First-principles data

crystal, system, method, remark, result
atomic Br adsorbed on Si-terminated tetragonal MoSi2(112) precovered with 12.1 O per nm², 1.24 nm² cell, RPBE//rev-vdW-DF2, "the same calculation in rev-vdW-DF2 missed its lab check on clean surfaces; the surface itself rearranges; the layer rearranges into a higher form than its reference, and a lower one may exist; the layer has a lower arrangement that the search missed; may include a further rebuilding of the surface", Ead (negative = bound) -2.77 eV; change in adsorption energy relative to the clean surface (positive = weaker binding) 0.12 eV
"HfO₂(001) (monoclinic, clean surface)", "C atom (bonded to 3 H and N; C-N 1.46 Å; one of 2 alike) of intact adsorbed SiMe2(NMe2)2, areal coverage of 0.95 per square nanometer", r2SCAN on r2SCAN+rVV10 geometries, "the surface is metastable, as it has a lower form; a bond of the surface opens", "initial-state Bader charge of C (no core hole) 0.34 e; q_Bader(C) with the core hole (hole charge included) -0.72 e; ΔN_Bader of the adsorbate (core-hole state minus ground state, overestimates charge transfer) 0.08; range of initial-state C 1s core-level shifts among like atoms (max − min) 0.08 eV"
gaseous SiPhCl2, name: dichloro(phenyl)silicon, G0W0@ωB97X-D3(BJ)//ωB97X-D3(BJ), not checked against measurements, "IE of occupied level 7, numbered from the top with degenerate levels merged 12.1 eV; IE of occupied level 8, numbered from the top with degenerate levels merged 12.6 eV; IE of occupied level 9, numbered from the top with degenerate levels merged 12.6 eV; IE of occupied level 10, numbered from the top with degenerate levels merged 12.8 eV; IE of occupied level 11, numbered from the top with degenerate levels merged 13.1 eV; IE of occupied level 12, numbered from the top with degenerate levels merged 14.0 eV"
reaction MoBr4(g) + NH3(g) → MoN(s) + 1/2 Br2(g) + 3 HBr(g), -, r2SCAN+rVV10//rev-vdW-DF2, "this method missed its lab check, putting depositions too far uphill", "electronic energy of reaction 1.57 eV; Gibbs reaction energy at 200 °C, all gases at 1 bar each 0.54 eV; Gibbs reaction energy at 300 °C, all gases at 1 bar each 0.40 eV; Gibbs reaction energy at 400 °C, all gases at 1 bar each 0.25 eV"
amorphous In-Ga-Zn-O (In:Ga:Zn = 2:3:1), "O atom (bonded to 1 Ga and 2 Zn at 1.83 to 1.93 Å), defect-free, melt-quenched sample 4", r2SCAN meta-GGA, such values missed their lab check; a learned potential made the glass, ¹⁷O quadrupolar coupling constant C_Q 5.34 MHz; quadrupolar asymmetry 0.13
(101)-oriented α-cristobalite SiO₂ with a single-silanol surface concentration of 4.9 × 10¹⁴ cm⁻², "Sb atom (in C2H5OSb; bonded to O, and to O of the surface) of the adsorbed product of the step O-Sb(OEt)2* + H → O-Sb(OEt)* + EtOH (earlier: Sb(OEt)3 binds at O-H and loses OEt as EtOH), areal coverage of 0.61 per square nanometer", PBEsol ΔSCF on r2SCAN+rVV10 geometries, "not checked against measurements; the product may have lower forms; less sure, as electrons probably drifted into a level that the hole pulls down; about the mean of a spin-split line", core-level Sb 3d5/2 binding-energy shift (relative to Sb bonded to 3 O in gaseous Sb(OEt)3) -0.27 eV
single Sn adatom on clean NiSi(010) (Pnma setting with b as the shortest axis), -, r2SCAN+rVV10, "probably depends on the cell's size; the thin slab distorts; the surface is metastable, as it has a lower form", closest Si separation at the diffusion saddle point (lowest-barrier hop) 2.56 Å; elevation above the unadsorbed surface's outermost atom at the activated state of the easiest hop 1.75 Å; Bader charge at the transition state of the lowest-barrier hop 0.34 e; adatom spin moment magnitude (Hirshfeld) at the lowest-barrier hopping saddle point 0.00 μ_B
gaseous Ni(CH3O)(EtCp), -, ωB97M-V//ωB97X-D3(BJ), -, spin multiplicity of the ground state 3